Calculated properties

NpAm4O10 [I4/mmm] by DFT-r2SCAN -> closest Np–O contact distance 2.30 Å, closest Am–O contact distance 2.32 Å
K2Ca4USi4O16 [P-1] by DFT-r2SCAN -> Pugh's ratio B/G 1.97, longitudinal acoustic velocity 5.96 km/s, transverse acoustic velocity 3.28 km/s, Debye velocity 3.65 km/s, θ_Debye 446 K, minimum lattice thermal conductivity 1.2 W/(m K)
CuBa2O3 [Immm] by DFT-r2SCAN -> DOS effective mass m_d* of the conduction band 5.0 m_e, effective density of states for electrons at room temperature 2.8e+20 per cm³, energy of the next same-spin conduction band above the lowest conduction band 0.90 eV, effective mass of a hole (m*_h) 0.67 m_e, m*_DOS,h 2.7 m_e, VB effective density of states at room temperature 1.1e+20 per cm³
Ga3YBr6 [P21/c] by r2SCAN+rVV10 -> energy above the ground-state hull 90 meV/atom, E_coh per atom 3.37 eV per atom, theoretical density 4.19 g/cm^3
Sr2MnPtO6 [I4/m] by DFT-HSE06 -> largest magnitude of the magnetisation integrated over one Mn-centred atomic sphere 2.69 μ_B
CuZr3O [Cmcm] by DFT-r2SCAN -> Fermi-level DOS projected onto Zr 4d orbitals (per eV per Zr atom) 0.97, Fermi-level DOS projected onto Cu 3d orbitals (per eV per Cu atom) 0.20, Fermi-level DOS projected onto O 2p orbitals (per eV per O atom) 0.041
TaLu3O7 [Pnma] by DFT-r2SCAN -> closest Ta–O contact distance 1.91 Å, closest Lu–O contact distance 2.19 Å
Al4Ga3Ag2 [C2/m] by DFT-r2SCAN -> ΔH_f 0.06 eV per atom
AlPd2MgSr [I-4m2] by DFT-r2SCAN -> resistivity–mean free path product along the worst axis 17.9 ×10⁻¹⁶ Ω m²
CdBiO2I [P21/m] by r2SCAN + SOC -> valence-band spin splitting Δ_v 0.00 meV, valence-band linear Rashba/Dresselhaus spin-splitting coefficient 0.00 eV Å, spin splitting of the conduction band 0.00 meV, conduction-band spin-splitting coefficient α 0.00 eV Å
Au3Pd4V2 [C2/m] by DFT-r2SCAN -> elastic tensor component C44 66.5 GPa, elastic tensor component C55 68.6 GPa, elastic tensor component C66 42.9 GPa, elastic tensor component C15 6.3 GPa, elastic tensor component C25 16.2 GPa, elastic tensor component C35 -23.4 GPa
CoTlLi2O4 [I-42m] by r2SCAN+U -> volume 11.8 A^3/atom
PbPdIrO6 [P-31c] by DFT-r2SCAN -> ΔH_f -0.77 eV per atom
SmLi3As2 [P-3m1] by DFT-r2SCAN -> splitting of the top two valence bands 0.15 eV
CsRb2HgF6 [P21/c] by DFT-HSE06 -> largest magnitude of the magnetisation integrated over one Hg-centred atomic sphere 0.36 μ_B, largest magnitude of the magnetisation integrated over one F-centred atomic sphere 0.17 μ_B
FeCrVSi [F-43m] by DFT-r2SCAN -> DOS at E_F 0.51 per eV per atom
Ra2NBr [R-3m] by r2SCAN+rVV10 -> mean atoms-in-molecules (AIM) charge on Ra 1.38 e, mean atoms-in-molecules (AIM) charge on N -1.91 e, mean atoms-in-molecules (AIM) charge on Br -0.84 e
Hf4CaN5 [R-3m] by DFT-r2SCAN -> closest Hf–N contact distance 2.20 Å, closest Ca–N contact distance 2.46 Å
Na3MgIr2O6 [C2/m] by DFT-r2SCAN -> separation of the two highest valence bands in the VBM spin channel 0.00 eV
Dy3CeNa4S8 [R-3m] by DFT-HSE06 (remark: 4f levels left out) -> theoretical energy band gap 2.77 eV
CrNbO4 [Pbcn] by r2SCAN+U -> size of the Nb NMR quadrupolar coupling C_Q 90.0 MHz, Nb NQR frequency ν_NQR (highest line) 14.9 MHz
RuMn3Nb4 [Pmmm] by DFT-r2SCAN -> Fermi-level DOS projected onto Nb 4d orbitals (per eV per Nb atom) 0.31, Fermi-level DOS projected onto Mn 3d orbitals (per eV per Mn atom) 0.34, Fermi-level DOS projected onto Ru 4d orbitals (per eV per Ru atom) 0.28
CaTiS3O12 [R3c] by DFT-HSE06 -> theoretical energy band gap 4.04 eV
W2CrYO8 [P2/c] by r2SCAN+U -> Curie point T_c 108 K, mean-field ordering temperature 185 K, T_CW 131 K, total magnon bandwidth W_mag 116 meV, magnon stiffness 86 meV Å², exchange stiffness 1.2 pJ/m